Simulation summary

1. Ba3P2O2Se6 [P-3m1], -1.5% biaxial strain in the (0001) plane: PBEsol (remark: without LO-TO splitting) maximum zone-center phonon frequency (no LO-TO splitting) 1048 cm-1
2. AuLaTe [No. 129]: PBEsol+D3(BJ) (remark: doubtful: it includes the strain energy of another functional's geometry) formation energy per atom -1.03 eV per atom